First-principles data

With r²SCAN molecular dynamics, we obtain for a recoiling Ga atom in GaN [P63mc] (wurtzite structure, bonded to 4 N, 192-atom cell at 0 K, kicked along [0.91 -0.22 -0.69 -1], 48° from pointing at a bonded neighbour, on a line that passes 0.9 Å from the N atom 4.5 Å ahead, one trajectory after a recoil of 29.7 eV) a number of surviving Ga vacancies of 1, a number of surviving N vacancies of 0.00, a residual misplaced atom count (interstitial, shifted or anti-site) of 1, a number of atoms that replaced another atom of the same element of 0.00 and a distance between the initial and final positions of the primary knock-on atom (PKA) of 4.3 Å.
With r²SCAN molecular dynamics, we obtain for the antimony recoil atom in gallium antimonide (GaSb) [F-43m] (bonded to 4 Ga, 144-atom cell at 0 K, kicked along [0.17 -1 0.01], 48° from pointing at a bonded neighbour, on a line that passes 1.8 Å from the Ga atom 4.8 Å ahead, one trajectory after a recoil of 18.8 eV) a number of surviving Ga vacancies of 0.00, a number of surviving Sb vacancies of 1, a residual misplaced atom count (interstitial, shifted or anti-site) of 2, a number of atoms that replaced another atom of the same element of 1 and a distance between the initial and final positions of the primary knock-on atom (PKA) of 5.9 Å.